Compound	System	Method	Length of the new Si-Sn bond in the product [Å]
H-covered Ge(001)-2×1	reaction Si3H8(g) + H* → SiH3* + Si2H6(g) (exchange with a surface group; the two bonds swap partners) at a surface Sn atom next to Ge, 2.56 nm² cell	r2SCAN+rVV10	2.57